Formula  Symmetry  Case  Functional  Remark  Result
amorphous In-Ga-Zn oxide (In:Ga:Zn = 1:1:2)  -  O atom (bonded to 1 In and 3 Zn; 2.99 Å from the defect) at an O vacancy (charge +2; the missing O was bonded to 1 In and 3 Zn; nearest metals Zn at 2.0 Å, Zn at 2.0 Å, Zn at 2.3 Å, In at 2.4 Å and In at 3.3 Å)  HSE06 on r2SCAN geometries  such values missed their lab check; a learned potential made the glass; includes a lasting rearrangement of the glass; the sign means little, as η is near 1  ¹⁷O quadrupolar coupling constant C_Q 2.34 MHz
MeNH2 adsorbed on bare Co(0001)  -  adsorbed as the whole molecule, 1.19 per square nanometre  r2SCAN+rVV10  -  shortest adsorbate–surface N–Co distance 2.09 Å; largest-magnitude change in C-N bond length on adsorption (signed) 0.015 Å; largest-magnitude change in C-H bond length on adsorption (signed) -0.008 Å; largest-magnitude change in N-H bond length on adsorption (signed) 0.005 Å
baddeleyite-type HfO2  -  Sn at the Hf position (Sn_Hf), charge -1, spin 1/2, about C1 symmetry, nucleus: Hf with 7 O at 2.06 to 2.23 Å, 4.0 Å from the atom with the most spin, mean of 2 alike  DD-PBE0 on HSE06 geometries  this charge is never the stable one; the isotropic part lacks core polarization  isotropic component of the ¹⁷⁷Hf hyperfine tensor 7.11 MHz; dipolar ¹⁷⁷Hf hyperfine coupling constant T (A∥ = a_iso + 2T) 0.76 MHz
gaseous BMe2(OH2)  -  name: aquadimethylboron  PBE0-D3(BJ)//ωB97X-D3(BJ)  not checked against measurements  ionization energy without geometry relaxation 6.06 eV; IE_ad 4.66 eV; AEA (anion consists of loosely bound fragments) 0.37 eV; VDE of the anion (dissociated into weakly bound fragments) 0.83 eV
the reaction Ru(acac)2* + H* → Ru(acac)* + Hacac* on Ru(10-15)  -  Hacac: acetylacetone (enol), acac: acetylacetonate  rev-vdW-DF2  this method missed its lab check; close to its periodic image, so may depend on the cell's size  activation barrier with respect to the separately adsorbed reactants 1.42 eV
ordered InAs0.25P0.75  P-43m, No. 215  Ge at the P position (Ge_P), atomically ordered alloy  HSE06 hybrid DFT  not converged with the cell's size; not checked against measurements  zero-phonon line energy E_ZPL for capture of an electron by the defect with charge 0 0.98 eV; Franck–Condon shift for electron capture at charge 0 0.25 eV; average phonon energy for electron capture in charge state 0 22 meV; lower-bound Huang-Rhys factor for capture of an electron by the defect with charge 0 11.5; classical barrier for electron capture by multiphonon emission at a center of charge 0 0.52 eV; luminescence band maximum for radiative capture of an electron by the defect with charge 0 0.73 eV
gas-phase dissociative ionization e⁻ + RhCp(CO)(PF3) → RhCp(PF3)⁺ + CO + 2 e⁻  -  -  ωB97M-V//ωB97X-D3(BJ)  not checked against measurements  0 K thermochemical threshold energy 9.00 eV
Sb migration in bulk fcc Cu  -  -  RPBE  the same calculation in r2SCAN missed its lab check  Sb–V pair migration energy (Cu sites) 0.76 eV
splitting of COOH* into CO* and OH* on the CoSi2(111) surface with silicon as the outermost layer  -  -  harmonic transition-state theory on optB88-vdW//rev-vdW-DF2  the same calculation in rev-vdW-DF2 missed its lab check on barriers  base-10 logarithm of the forward reaction rate constant in s⁻¹ at 200 °C 6.2; base-10 logarithm of the forward reaction rate constant in s⁻¹ at 300 °C 7.5; base-10 logarithm of the forward reaction rate constant in s⁻¹ at 400 °C 8.4; log10 of the site-normalized backward rate constant in s⁻¹ at unit coverages, 300 °C -2.2
Ir  Fm-3m, No. 225  Cl in an interstitial position (Cl_i), most favorable site, Cl 4-fold coordinated to Ir, μ_Cl referenced to HCl consumed and H2 formed  RPBE on rescaled r2SCAN geometries  not checked against measurements; the small cell strains the interstitial, raising its energy  solution energy without ZPE correction 9.15 eV; solution energy including r2SCAN zero-point energy 9.20 eV
NaSnS2  R-3m  r2SCAN structure  DFT (PBEsol)  the lattice has imaginary phonons at 295 K in one or more functionals  product of bulk resistivity and electron mean free path for current along a, with constant mean free path 16.1 ×10⁻¹⁶ Ω m²; ρλ along the c axis at constant λ 38.7 ×10⁻¹⁶ Ω m²; ρλ product (constant mean free path, from the direction-averaged conductivity) 20.0 ×10⁻¹⁶ Ω m²
gas-phase dissociative electron attachment e⁻ + 1,3,5-C6H3F3 → C6H2F3⁻ (SMILES Fc1[c]c(F)cc(F)c1) + H  -  parent molecule: 1,3,5-trifluorobenzene  ωB97M-V//ωB97X-D3(BJ)  not checked against measurements  0 K thermochemical threshold energy 2.44 eV